Computed values

Crystal  Space group  System  Theory  Remark  Result
ordered Hf0.5Zr0.5O2  Pc, no. 7  La substituting for Zr paired with an O vacancy (La(Zr)–V(O)), on the O site with 1 Hf + 2 Zr neighbours at a mean 2.11 Å, net spin 0 μB at charge +1 and 1 μB at charge 0  HISS  the host also self-traps holes; such barriers missed their lab check, and real ones can be far lower  Marcus barrier for hole capture in charge state 0 2.35 eV
CH3CH2I* dissociation to CH2CH2I* + H* on CH2CHCHCH2/Mo(110) with 1.8 CH2CHCHCH2 species/nm²  -  1.12 nm² cell  optB88-vdW//rev-vdW-DF2  the same calculation in rev-vdW-DF2 missed its lab check on clean surfaces' barriers; the layer has a lower arrangement that the search missed; the clean surface's value is doubtful; the saddle is mainly another motion than the bond's breaking; further bonds break past the saddle  ΔE_TS relative to the clean surface (gas-phase reference for both) 0.20 eV
hydroxylated monoclinic ZrO2(-111), with 4.5 bridging OH per nm²  -  C atom (bonded to 3 F and C) of intact adsorbed CF3COOH, coverage 0.75 per nm²  PBEsol ΔSCF on r2SCAN+rVV10 geometries  its lab check passed, but had no case like this; at best metastable, as a reacted form is lower; a bond of the surface opens  binding energy E_b of the carbon 1s level with respect to the vacuum level of the surface without adsorbates (calibrated to one measured line) 296.60 eV
diffusion of Zr along the (10-12)[1-210] symmetric tilt GB in hcp Ru  -  -  PBEsol  the same calculation in r2SCAN missed its lab check  segregation energy relative to the most stable site in bulk Ru (negative = favourable) -1.05 eV
a free-standing (-111) film of 6 cation layers cut from monoclinic (P21/c) ZrO2  -  bare, doped with 2 Sm for Zr and 1 O vacancy per 44 Å² cell, dopants in the outermost cation layer  r2SCAN on r2SCAN+rVV10 geometries  not checked against measurements  solution energy of Sm taking up bixbyite Sm2O3 and giving off monoclinic ZrO2 -0.384 eV per Sm; doping-induced shift of the dopant-side vacuum level relative to the far-side vacuum level -1.18 eV
tetragonal rutile SnO2  -  Al substituting for Sn paired with Ga substituting for Sn (Al(Sn)–Ga(Sn)), charge -1, spin 1/2, about Cs symmetry  r2SCAN on HSE06 geometries  -  summed spin population Σρ(Al) -0.01 electrons; summed spin population Σρ(Ga) -0.01 electrons; summed spin population Σρ(O) 1.03 electrons; summed spin population Σρ(Sn) -0.01 electrons
cluster of 2 niobium atoms on a silanized, (101)-oriented α-cristobalite SiO2 substrate with 2.4 trimethylsilyloxy and 2.4 OH groups per square nanometre  -  lowest form found, unreacted with the surface  r2SCAN+rVV10  this method missed its lab check; may include a change of the surface itself; an atom lies within the surface; rests on an intact structure that is metastable against reacting with the surface; the flat form isn't level  E_f/atom, referenced to the bulk metal 4.23 eV; mean adsorption energy per atom relative to free atoms (positive = exothermic) 2.53 eV
corundum (Al2O3)  -  W at an interstitial site (W(i)), net spin 0 μB at charge +6 and 1 μB at charge +5, in a metastable form at charge +5  HSE06  the same atoms are lower as another defect; one charge is never the lowest (negative U); an unsure charge correction  (6+/5+) CTL above the VBM 0.23 eV; (6+/5+) CTL below the CBM 7.88 eV
interstitially incorporated O close to where an amorphous SiO2 film meets a single layer of MoS2  -  7.8 Å into the amorphous SiO2 from interface 2, bonded to 1 O + 1 Si at charge 0, bonded to 2 Si at charge -2  HSE06+D3(BJ)  one site in one model; a metastable level; this method missed its lab check  ΔQ (-1/-2) 5.0 amu^½ Å
the gas-phase dissociative electron attachment e⁻ + GeMe3(SMe) → GeMe3⁻ + SMe  -  -  CCSD(T)//ωB97X-D3(BJ)  not checked against measurements  reaction threshold energy from thermochemistry at 0 K 2.18 eV
Al1 Os1  Pm-3m, no. 221  Ti diffusing by the vacancy mechanism, starting from Ti on Os's site and a vacancy of Os, whose lowest pair has Ti moved to Al's site  RPBE on r2SCAN geometries  not checked against measurements; the host rearranges differently round the pair and the lone vacancy  solute–vacancy binding energy (positive = attractive) 0.53 eV
cleavage of Si-O in SiH(GeH3)2-OH by OH⁻ in water, SiH(GeH3)2-OH being a cluster model of SiGe  -  3 further explicit waters, etchant at 1 mol/L, associative path  PBE0-D3(BJ)/SMD//B3LYP-D4  this method missed its lab check  free energy of activation ΔG_act (25 °C, max. rise from reactants or any prior minimum) 61.7 kJ mol⁻¹; log10 of the Eyring rate constant per bond (s⁻¹) at 25 °C and 1 M etchant 2.0
initially bare ZrN(100) after substitution of 1.2 N per nm², each by 3 F  -  removal of one surface atom as NF3(g), 0.84 nm² cell  RPBE//r2SCAN+rVV10  not checked against measurements; an upper bound  removal energy of the most easily removed site found, with surface species providing any ligands 15.32 eV
zinc-blende GaP  F-43m, no. 216  P vacancy (V(P)), net spin 0 μB at charge -1 and 1 μB at charge -2  DD-r2SCAN  one charge is never the lowest (negative U); from an extrapolated curve; such barriers missed their lab check, and real ones can be far lower  classical electron capture barrier at charge -1 from the configuration coordinate diagram 0.00 eV
anatase TiO2  -  Cu substituting for Ti (Cu(Ti)), net spin 3 μB at charge 0 and 2 μB at charge -1  HISS  the same atoms are lower as another defect; a real capture probably passes through an excited state; from an extrapolated curve; such barriers missed their lab check, and real ones can be far lower  classical electron capture barrier at charge 0 from the configuration coordinate diagram 1.66 eV
outward diffusion of H at the stepped Rh(211) surface  -  the most weakly bound atom of an adsorbed layer of 15.5 H atoms/nm² (11 per cell), with the others left on the surface, from its most stable site 2.15 to 4.3 Å deep to that up to 2.15 Å deep  rev-vdW-DF2  not checked against measurements  energy barrier for the entire pathway, neglecting zero-point vibrational energy 0.37 eV; ΔZPE‡ 0.08 eV; pre-exponential factor at 300 °C 5.9e+12 s⁻¹
Si2 Ti1  Cmcm, no. 63  isolated 1.82 nm thick (110) slab, 32 atomic layers, both faces Si-terminated and cut 0.40 Å above the next Si layer  r2SCAN  this method missed its lab check on elements' work functions  electron work function 5.00 eV
gaseous W(O)Et4  -  name: tetraethyloxotungsten  r2SCAN-D4//ωB97X-D3(BJ)  not checked against measurements  vertical ionization potential 8.07 eV; first adiabatic ionization energy (cation relaxes to a rearranged structure) 7.01 eV; EA_vert 0.47 eV; EA (adiabatic) 1.56 eV; negative-ion vertical detachment energy 1.89 eV
uncovered AlN (10-10) crystal face  -  etch step *AlCl + HCl(g) → *AlCl-Cl + H (on 1 N), where Cl is shared with Al (HCl splitting its H-Cl bond; once the site has reacted with 1 HCl), 0.93 nm² cell  rev-vdW-DF2//r2SCAN+rVV10  not checked against measurements; a barrierless path may exist; a higher saddle may lie on the way; the molecule first splits at other atoms; the saddle covers only a later part of the step  energy barrier measured from the path's initial state 0.26 eV; ΔE_TS vs. isolated reactants -2.74 eV
antimony-doped cubic SrTiO3 (space group Pm-3m), 3.7% Ti-site substitution, 6.2×10²⁰ cm⁻³  -  periodic array of neutral dopants, at the undoped r2SCAN lattice, no spin-orbit coupling  TASK on r2SCAN geometries  not checked against measurements; forms that distort the whole host were lower  change in energy with doping of the lowest level arising from valence band edge splitting -0.166 eV; spectral weight of the lowest sublevel of the split valence band edge 15 %; doping-induced shift of the second-lowest VBM-derived level -0.029 eV; spectral weight (SW) of the second lowest of the levels split from the top of the valence band 84 %
gas-phase abstraction Ti(N(CH3)2)2Cl2 + O → Ti(CH3NCH2)(N(CH3)2)Cl2 + OH  -  -  transition-state theory with Eckart tunneling on PBE0-D3(BJ)//ωB97X-D3(BJ)  not checked against measurements; in ωB97M-V at 300 °C it's limited by collisions, so only an upper bound; overstated, as the saddle lies below the reactants; the pair may be trapped as a complex  log10 of the bimolecular rate constant in cm³/(molecule·s) at 100 °C (high-pressure limit) -9.2; log10 of the bimolecular rate constant in cm³/(molecule·s) at 200 °C (high-pressure limit) -9.2; log10 of the bimolecular rate constant in cm³/(molecule·s) at 300 °C (high-pressure limit) -9.1; log10 of the bimolecular rate constant in cm³/(molecule·s) at 400 °C (high-pressure limit) -9.1
2H-phase MoSe2 (P63/mmc) with 6.25% substitution of I for Se (dopant density 2.0×10²¹ cm⁻³)  -  bulk layered crystal, periodic array of neutral dopants, at the undoped r2SCAN+rVV10 lattice, no spin-orbit coupling  TASK on r2SCAN+rVV10 geometries  the same calculation in HSE06 missed its lab check  optical effective mass along the c axis (undoped host, rigid bands, same electron concentration) 1.29 m₀; optical effective mass normal to c of the undoped host at the same electron density in the rigid-band approximation 0.747 m₀
β-Si3N4(0001) with 6.0 OH and 6.0 NH per nm²  -  etch step (*N)2(*NH)Si(OH) + HF(g) + NH3(g) → (*N)2(*NH)SiF + H2O(g) + NH3(g) (HF replacing OH, with NH3 as the proton's relay), 1.50 nm² cell  HSE06-D3(BJ)//r2SCAN+rVV10 with a CCSD(T) cluster correction  r2SCAN+rVV10 missed its lab check on barriers; a higher saddle may lie on the way; a lower path may exist; a proton is already shared or passed in the adsorbed state; the saddle covers only a later part of the step; the surface is metastable, as it has a lower form  ΔE‡ relative to the adsorbed reactants 1.48 eV
HfO2(-111) (monoclinic, hydroxylated, terminal OH 2.3/nm², bridging OH 2.3/nm²)  -  band of the O-H stretch of hydrogen-bonded OH bonded to two Hf (one mode per cell) at the reacting site after the step O-H* + SiH3(NSi2H6) → O-SiH3* + disilazane, 1.3 nm² cell  PBEsol  not checked against measurements; the product may have lower forms  surface-normal component of the infrared intensity per cell 35 km/mol
interface-adjacent H interstitial in the HfO2/GaAs(110) heterostructure  -  0.0 Å into the GaAs from interface 2, the lower (110) face of GaAs against HfO2, bonded to 1 H at charge +1, bonded to 1 Hf at charge -1  HISS  one site in one model; the defect moves or rebonds away from this site; the same calculation in HSE06 missed its lab check  Fermi level position above the GaAs VBM where the stable charge state changes between +1 and -1 1.05 eV
amorphous In-Ga-Zn oxide (In:Ga:Zn = 2:3:1)  -  O atom (bonded to 2 In and 1 Ga; 3.56 Å from the defect) at an O vacancy with one H 2.9 Å away (charge -1; as H on metal; the missing O was bonded to 1 In and 2 Ga; the metals nearest to the vacant site are Ga at 1.4 Å, Ga at 1.6 Å, In at 2.2 Å, Ga at 2.8 Å and Ga at 3.5 Å)  LAK on r2SCAN geometries  such values missed their lab check; a learned potential made the glass; metals trap two of the electrons, and in HSE06 such forms are almost never as stable as charge +1  ¹⁷O quadrupole coupling C_Q (eQV_zz/h) 4.86 MHz
cubic ZnS (F-43m) with I on 6.25% of the S sites (1.6×10²¹ cm⁻³)  -  periodic array of neutral dopants, at the undoped r2SCAN lattice, no spin-orbit coupling  r2SCAN  the same calculation in HSE06 missed its lab check  theoretical doped-minus-undoped band gap difference using the host-like band edges -0.117 eV
AlH* dissociation to Al* and H* on Al-terminated Ni2Al3(10-11)  -  -  rev-vdW-DF2  this method missed its lab check  activation energy from the adsorbed reactant 0.48 eV
*AlH3 → *AlH2 + *H on the Al/Ru-terminated RuAl(110) facet  -  -  r2SCAN+rVV10//rev-vdW-DF2  the same calculation in rev-vdW-DF2 missed its lab check; the slab's lower magnetic state isn't used  activation energy from the adsorbed reactant 0.04 eV; E_TS − E(gas-phase reactant) -4.34 eV
a-Ga-Zn-O (cation ratio Ga:Zn = 5:1)  -  O atom (bonded to 3 Ga; 2.90 Å from the defect) at an O vacancy holding one H (charge -1; as H on metal; the missing O was bonded to 3 Ga; nearest metals Ga at 1.8 Å, Ga at 1.8 Å, Ga at 1.9 Å, Zn at 3.6 Å and Ga at 3.6 Å)  r2SCAN  such values missed their lab check; a learned potential made the glass; metals trap two of the electrons  ¹⁷O quadrupole coupling C_Q (eQV_zz/h) 6.27 MHz; EFG asymmetry parameter η 0.46
Pd interstitial inside the layer of free-standing monolayer 2H-MoSe2  -  -  rev-vdW-DF2  the same atoms are lower as another defect; not checked against measurements  defect formation energy in the neutral charge state, with the Pd chemical potential set by fcc Pd 4.69 eV
a-In-Ga-O (cation ratio In:Ga = 1:1)  -  Ga atom (neighbours O at 1.86, 1.90, 1.99 and 2.11 Å; nearest metal Ga at 2.92 Å; 1.92 Å from the defect) with the most spin in its sphere at an O vacancy with one H 3.1 Å away (charge 0; as H on metal; the missing O was bonded to 1 In and 2 Ga; the metals nearest to the vacant site are Ga at 1.9 Å, Ga at 2.2 Å, In at 2.2 Å, Ga at 2.6 Å and Ga at 3.5 Å)  r2SCAN  not checked against measurements; a learned potential made the glass; it may ionize in a larger cell; this method's Ga and In couplings were 30 to 70% too small in two measured radicals; the isotropic part lacks core polarization; this form is never the stable one in HSE06  isotropic ⁶⁹Ga hyperfine interaction A_iso 1880 MHz; principal value of A(⁶⁹Ga) with the smallest magnitude 1823 MHz; principal ⁶⁹Ga hyperfine coupling constant of intermediate magnitude 1826 MHz; gallium-69 principal hyperfine parameter A of largest magnitude 1990 MHz